Calculated properties

Q: What does DFT (LDA) give for Ca4SeTe3 (Cmmm, No. 65) (remark: doubtful)?
A: The CBM effective mass is 0.35 m_0.

Task: estimate the DFT-r2SCAN result for Zn2Ga2O5 (R3m, No. 160).
Answer: CBM effective mass 0.23 m_0

Q: What does DFT-PBEsol give for InGa4Al2As7 (R3m, No. 160) (remark: doubtful: the gap is so narrow that the bands may be inverted)?
A: The CBM effective mass is 0.03 m_0.

Task: estimate the PBEsol+D3(BJ) result for CsAgS (P63/mmc, No. 194).
Answer: CBM effective mass 0.13 m_0

Q: What does DFT-r2SCAN give for Cu2CdGeS4 (copper cadmium germanium sulfide) (I-42m, No. 121)?
A: The CBM effective mass is 0.14 m_0.

Task: estimate the EV93 result for Cs3RbAu2Bi2 (Pm, No. 6).
Answer: CBM effective mass 0.26 m_0

Q: What does DFT-PBEsol give for RbYTe2 (R3m, No. 160)?
A: The CBM effective mass is 0.51 m_0.

Q: What does DFT-r2SCAN give for GaAlB2N4 (Pm, No. 6) (remark: doubtful)?
A: The CBM effective mass is 0.77 m_0.